When the aqueous oxidation of the Si-C bond of SiF3-CH3 (a cluster model of a low-k organosilicate) by H2O2 (3 further explicit waters, etchant at 1 mol/L, multistep oxidation) is calculated with ωB97M-V/C-PCM//B3LYP-D4 (remark: this method missed its lab check), the ΔG(separated reactants → reactant complex) at 25 °C is 32.1 kJ/mol, the Gibbs energy of the addition intermediate at 25 °C measured from the isolated reactants is 61.3 kJ/mol and the G(product complex) − G(separated reactants) at 25 °C is -304.9 kJ/mol. We ran r2SCAN meta-GGA on oxygen incorporated on the carbon sublattice paired with phosphorus incorporated on the silicon sublattice (O_C–P_Si) in 4H-SiC (4H polytype, charge +1, on the Si site with 4 C at 1.88 to 1.89 Å and the C site with 4 Si at 1.88 to 1.90 Å) (remark: such values missed their lab check) and found that its initial-state Si 2p BE shift vs. pristine bulk (one atom at 2.3 Å from the defect center, lower-valued of 2 distinct environments there) is 1.17 eV, its Si 2p BE(defective) − BE(pristine), initial state only, 2-atom mean for the higher-valued of 2 kinds of site at 2.3 Å from the defect centre is 1.26 eV, its initial-state C 1s BE shift vs. pristine bulk (one atom at 2.6 Å from the defect center, lower-valued of 2 distinct environments there) is 0.78 eV, its C 1s BE(defective) − BE(pristine), initial state only, 2-atom mean for the higher-valued of 2 kinds of site at 2.6 Å from the defect centre is 0.85 eV, its initial-state C 1s core-level binding energy shift relative to the pristine crystal for an atom 2.9 Å from the defect center is 0.72 eV and its initial-state C 1s core-level binding energy shift relative to the pristine crystal for an atom 3.1 Å from the defect center is 0.66 eV. We ran ωB97M-V//ωB97X-D3(BJ) on the Mg(OH)⁻ + I dissociation channel of electron attachment to an isolated MgI(OH) molecule (remark: not checked against measurements) and found that its thermodynamic threshold (T = 0 K) is 2.27 eV. We ran transition-state theory on optB88-vdW//r²SCAN+rVV10 (no better than guessing on published processes) on the initial uptake of pentakis(dimethylamido)tantalum after the inhibitor acetic acid (100 Pa; a layer with a one-molecule gap in each cell wherever it stays) on clean Ru(0001) vs. amorphous SiO₂ with 4.1 OH/nm² (precursor at 10 Pa) (remark: r2SCAN+rVV10 missed its lab check on sticking probabilities; first steps on ideal surfaces, not a film's selectivity; one patch of a glass that a learned potential made; the slab has a lower form; this approach missed its lab check on selectivity; uptake on Ru(0001) is rough; uptake on SiO2 is rough) and found that its log10(R_Ru(0001)/R_SiO₂) for uptake at 150 °C is -23.5. When surface decomposition of CH₄* to CH₃* + H* on the Si termination of NbSi₂(10-12) is calculated with rev-vdW-DF2 (remark: the surface itself rearranges), the transition-state C–H bond length for the bond being broken is 1.60 Å, the transition-state imaginary-mode wavenumber with immobile slab atoms, sign dropped is 985 cm⁻¹, the net atomic Bader charges summed over the adsorbate in the transition state is -0.46 e and the ZPVE correction to the forward barrier height is -0.12 eV. When the gas-phase dissociation Se(OH)(OiPr) → Se(OH) + OiPr is calculated with ωB97M-V//ωB97X-D3(BJ) (remark: not checked against measurements), the ΔE_diss(0 K) is 2.46 eV. When the reaction CH3CH(CH3)NC(CH3)NC(CH3)2O* → CH3CH(CH3)NC(CH3)NC(CH3)CH3* + O* on Cu(111) is calculated with r²SCAN+rVV10//rev-vdW-DF2 (remark: the same calculation in rev-vdW-DF2 missed its lab check), the forward barrier E_a,fwd, referenced to the adsorbed reactant is 1.00 eV. We ran optB88-vdW//r²SCAN+rVV10 on HfCl4 adsorbed on bare (10-10) face of ruthenium (0.92 nm² cell) (remark: not checked against measurements; its electronic state is in doubt; r2SCAN+rVV10's magnetism here may be an artefact) and found that its adsorption energy of the intact molecule, negative when bound is -3.86 eV.